HSEsol predicts that the (110) face of tetragonal Mn-Co-Ga compound MnCoGa (I4mm, No. 107) (thickness t = 8.3 Å) has a theoretical band gap of 0.00 eV.
HSEsol gives the (010) face of orthorhombic ScAgTe$_{2}$O$_{8}$ (Cmmm, No. 65) (thickness t = 3.6 Å) a theoretical band gap of 1.21 eV.
OFR2 gives Pt3Al2 (P63/mmc) a theoretical band gap of 0.00 eV.
WC predicts that the (11$\bar{2}$0) face of NiAs-type TiSe (P6$_{3}$/mmc, No. 194) (thickness t = 5.0 Å) has a theoretical band gap of 0.00 eV.
HSE06 predicts that the (100) face of tetragonal Hf-Ru-Ir compound Hf$_{4}$Ru$_{3}$Ir (I4/mmm, No. 139) (thickness t = 11.4 Å) has a theoretical band gap of 0.00 eV.
HSE06 predicts that the (100) face of tetragonal Ir-Pt-Ni-Al compound IrPtNi$_{2}$Al$_{4}$ (I4mm, No. 107) (thickness t = 10.1 Å) has a theoretical band gap of 0.00 eV.
r2SCAN+rVV10 predicts that a sheet of Ge2STe (Pmc21) (2 layers) has a theoretical band gap of 0.99 eV.
r²SCAN predicts that the (11$\bar{2}$0) face of hexagonal Ca-La-Rh-In compound CaLaRh$_{4}$In$_{2}$ (P$\bar{6}$m2, No. 187) (thickness t = 9.1 Å) has a theoretical band gap of 0.00 eV.
HSE06 gives monoclinic InAlGaBP$_{4}$ (Pm, No. 6) a theoretical band gap of 1.21 eV.
HISS predicts that the (11$\bar{2}$0) face of trigonal Fe-Co-Ni compound Fe$_{3}$Co$_{2}$Ni (P3m1, No. 156) (thickness t = 7.3 Å) (remark: not the ground state) has a theoretical band gap of 0.00 eV.
vdW-DF3-opt2 gives monoclinic tin molybdenum sulfide (SnMoS$_{4}$) (Cm, No. 8) a theoretical band gap of 0.00 eV.
PBEsol gives a sheet of trigonal ordered GaTe$_{0.5}$S$_{0.5}$ (P$\bar{3}$m1, No. 164) (thickness 1 layer) a theoretical band gap of 0.87 eV.
vdW-DF3-opt1 predicts that the (10$\bar{1}$0) face of hexagonal rhodium nickel phosphide (RhNiP) (P$\bar{6}$2m, No. 189) (thickness t = 20.4 Å) has a theoretical band gap of 0.00 eV.
HSE06 predicts that the (010) face of monoclinic yttrium rhodium silicide (Y$_{2}$RhSi$_{2}$) (C2/m, No. 12) (thickness t = 6.3 Å) has a theoretical band gap of 0.00 eV.
PBEsol gives tetragonal U-Ru-Sn compound U$_{2}$Ru$_{2}$Sn (P4/mbm, No. 127) a theoretical band gap of 0.00 eV.
HSE06 predicts that the (100) face of tetragonal vanadium germanide (VGe$_{2}$) (I4/mmm, No. 139) (thickness t = 6.5 Å) has a theoretical band gap of 0.00 eV.
HISS+SOC gives trigonal In$_{2}$Ga$_{4}$As$_{3}$Sb$_{3}$ (P31m, No. 157) a theoretical band gap of 0.33 eV.
PBEsol gives the (10-10) surface of Nb6C5N (P-31m) (9.2 Å film) a theoretical band gap of 0.00 eV.
HSE06 gives the (010) face of orthorhombic Ti-In compound Ti$_{5}$In (Amm2, No. 38) (thickness t = 8.8 Å) a theoretical band gap of 0.00 eV.
HSE06+D3 predicts that rhombohedral ordered In$_{0.875}$Ga$_{0.125}$Se (R3m, No. 160) has a theoretical band gap of 1.27 eV.
PBEsol+DMFT predicts that monoclinic Ti-Pt-Ag compound Ti$_{7}$PtAg$_{4}$ (C2/m, No. 12) has a theoretical band gap of 0.00 eV.
HSE06 predicts that the (001) face of monoclinic Hf-Nb-Mo compound HfNb$_{2}$Mo$_{8}$ (C2/m, No. 12) (thickness t = 20.6 Å) has a theoretical band gap of 0.00 eV.
HISS predicts that the (100) surface of TaNb5W2 (I4/mmm) (6.9 Å film) has a theoretical band gap of 0.00 eV.
HSE06 predicts that the (110) face of tetragonal titanium iron platinum antimonide (Ti$_{2}$FePtSb$_{2}$) (I$\bar{4}$2d, No. 122) (thickness t = 4.3 Å) has a theoretical band gap of 0.92 eV.
HSE06 gives orthorhombic Ir-Rh-Cu compound IrRh$_{4}$Cu$_{2}$ (Imm2, No. 44) a theoretical band gap of 0.00 eV.
sX-LDA predicts that monoclinic Ge$_{3}$AsP$_{2}$ (C2/m, No. 12) has a theoretical band gap of 0.77 eV.
HISS predicts that tetragonal Ca-Zn-Ga compound CaZn$_{3}$Ga (I4mm, No. 107) has a theoretical band gap of 0.00 eV.
HISS predicts that monoclinic nickel vanadium selenide (NiV$_{2}$Se$_{4}$) (C2/m, No. 12) has a theoretical band gap of 0.00 eV.
r²SCAN predicts that monoclinic sodium gold chloride (Na$_{5}$AuCl$_{4}$) (C2/m, No. 12) has a theoretical band gap of 3.19 eV.
PBEsol+DMFT predicts that triclinic molybdenum tungsten iron sulfide (MoW$_{2}$FeS$_{4}$) (P$\bar{1}$, No. 2) has a theoretical band gap of 0.00 eV.
HISS predicts that tetragonal Co-Pt compound CoPt$_{2}$ (I4/mmm, No. 139) has a theoretical band gap of 0.00 eV.
HISS gives the (11$\bar{2}$0) face of hexagonal Au-Cu-Sn compound Au$_{2}$CuSn$_{3}$ (P6$_{3}$22, No. 182) (thickness t = 7.4 Å) a theoretical band gap of 0.00 eV.